| compound | system | method | remark | result |
|---|---|---|---|---|
| bare monoclinic ZrO2(-111) substrate | ordered monolayer of the phosphonic acid C6H2F5O3P (R-PO(OH)2 → RPO3H* + H*, R = pentafluorophenyl, H* on a surface anion) | rev-vdW-DF2 | not checked against measurements; a small difference, which magnifies errors; at one density or more, protons moved, so the layer isn't quite the equation's product | reaction energy per added molecule (on going from 2.25 to 3.38 per nm², negative if favourable) -2.7 eV |
| O3 on GaN(10-10) with full NH2 coverage of the top Ga atoms and full H coverage of the top N atoms (one per atom) | not dissociated, surface concentration 1.01E14 cm-2 | r²SCAN+rVV10 | at best metastable, as a reacted form is lower in r2SCAN+rVV10 | deformation energy of the surface 0.09 eV; deformation energy of the adsorbate 0.07 eV; interaction energy of the deformed adsorbate and surface -0.88 eV; nonlocal dispersion term of the adsorption energy -0.19 eV; zero-point energy change on adsorption 0.03 eV; highest harmonic wavenumber of the adsorbate 1103 cm-1 |
| Ge(100)-(2×1) with one SH and one H on each dimer, all SH on the same side of the dimer row | etch step (*Ge)2(*GeH)Ge(SH) + HF(g) + H2O(g) → (*Ge)(*GeH)GeF(SH) + *GeH + H2O(g) (HF breaking the Ge-Ge back bond, with H2O as the proton's relay), initial-state site: d(Ge–S) = 2.26 Å, d(Ge–Ge) = 2.45, 2.46, 2.50 Å, cell area 1.28 nm² | ωB97M-V//r²SCAN+rVV10 | r2SCAN+rVV10 missed its lab check on barriers | activation barrier (from the adsorbed state) 2.33 eV; transition-state energy (relative to the separated reactants) 1.32 eV; reverse barrier (from the adsorbed products) 1.38 eV |
| freestanding ZnO thin film with (0001) orientation and 6 cation layers derived from the wurtzite structure (P63mc) | 2×2 slab, Cl⁻ on the positive side and H⁺ on the negative side, each at a coverage of 1 per 36 Å² | r²SCAN+rVV10 | not checked against measurements; includes the effect of the field from its faces' net charge | excess stress per face along the cell's 6.46 Å edge (positive if tensile) -3.85 N/m; excess stress per face perpendicular to the cell's 6.46 Å edge (positive if tensile) -4.12 N/m; magnitude of the shear excess stress per face along the cell's 6.46 Å edge 0.00 N/m |
| interstitial H in amorphous In-Sn-Zn oxide (In:Sn:Zn = 3:1:2) | mean over sites, Fermi level at the conduction band minimum, against ½H2 | HSE06 (relaxed in HSE06) | a learned potential made the glass; not checked against measurements | formation energy (charge +1) -1.06 eV; formation energy (charge -1, counting only the hydride at -1) 1.31 eV |
| Si-Ge bond breaking by H2O in the water-solvated SiF3-Ge(SiH3)3 cluster model of SiGe | 3 additional explicit water molecules, pure water, associative mechanism | LC-ωPBE-D3(BJ)/SMD//B3LYP-D4 | this method missed its lab check; in ωB97M-V/SMD it lies below a neighboring minimum, so is no barrier from that side | Gibbs energy of the third transition state relative to the separated reactants (H transfer, 25 °C) 46.4 kJ/mol |
| amorphous 5:1:6 indium-gallium-zinc oxide | O atom (of a hydroxyl; neighbours In at 2.23 Å (which has 6 O), In at 2.30 Å (6 O), In at 2.48 Å (6 O); H at 0.974 Å; 0.97 Å from the defect) at interstitial H (charge +1; as a hydroxyl; nearest metals In at 2.6 Å, Zn at 2.7 Å, In at 2.8 Å, In at 2.8 Å and Ga at 2.9 Å) | LAK ΔSCF on r²SCAN geometries | a learned potential made the glass; without the cell's charged background, about 0.2 eV higher per unit of positive charge | core-level O 1s binding-energy shift (relative to its element's mean in the defect-free film) 1.65 eV |
| a single Ru adatom on Ta(110) with Pb in a quarter of its top layer | - | transition-state theory on r²SCAN+rVV10 | not checked against measurements; the search for paths was incomplete; a saddle lies slightly off the traced path; probably depends on the cell's size; the added element's arrangement is assumed | rate per path of hopping in the easiest direction (25 °C) 1.7e-14 s⁻¹; rate per path of hopping in the easiest direction (100 °C) 3.1e-09 s⁻¹; rate per path of hopping in the easiest direction (250 °C) 0.0031 s⁻¹; rate per path of hopping in the easiest direction (400 °C) 6.5 s⁻¹ |
| gaseous cyclo[C(CO)CHCHCHCH] | 10 Pa diluted in 100 Pa N2 | unimolecular rate theory on ωB97M(2)//PBE0-D3(BJ) | the same calculation in ωB97M-V missed its lab check on main-group rates; faster routes may be missing; the fastest channel needs a change of spin, so may be far slower | log10 of an upper bound on the total one-step unimolecular decomposition rate in s⁻¹ (100 °C) -23.7; log10 of an upper bound on the total one-step unimolecular decomposition rate in s⁻¹ (200 °C) -14.8; log10 of an upper bound on the total one-step unimolecular decomposition rate in s⁻¹ (300 °C) -9.0; log10 of an upper bound on the total one-step unimolecular decomposition rate in s⁻¹ (400 °C) -4.9; temperature at which an upper bound on the total one-step unimolecular decomposition rate reaches 0.01 s⁻¹ 500 °C |
| short-circuited Mo(110)/Pca2_1-Hf0.5Zr0.5O2(001)/Mo(110) heterostructure | 8 cation planes thick, ordered alloy, bcc Mo strained to fit the film, abrupt single-domain model, polarization counted from cubic fluorite, with 1/2 O added and 1/2 H added for each outermost cation at its top interface, at the bottom electrode | PBEsol with a finer k-mesh on r²SCAN+rVV10 geometries | the same calculation in r2SCAN+rVV10 missed its lab check; includes any change in the interface's bonding | change in the electron barrier on polarization switching (pointing away from the electrode minus toward it) 0.06 eV |
| elementary step CoCl2* → CoCl* + Cl* on CoAl(110) (Al/Co termination, H precoverage 6.6 nm⁻²) | supercell area of 0.91 nm² | RPBE//rev-vdW-DF2 | the saddle is mainly another motion than the bond's breaking; the top lies below the separated reactants or products | activation barrier from the adsorbed reactant -0.12 eV; reverse activation barrier from the separately adsorbed products 0.54 eV; energy of the transition state relative to the gas-phase reactant -1.76 eV |
| H elimination from adsorbed SiH3CH3 to adsorbed SiH2CH3 on Si-terminated IrSi(011) (lattice axes b < a < c) carrying 7.6 preadsorbed Si/nm² | supercell area of 1.57 nm² | rev-vdW-DF2 | this method missed its lab check on clean surfaces' barriers | activation barrier from the adsorbed reactant 0.23 eV; reverse activation barrier from the separately adsorbed products 1.12 eV; energy of the transition state relative to the gas-phase reactant -0.17 eV |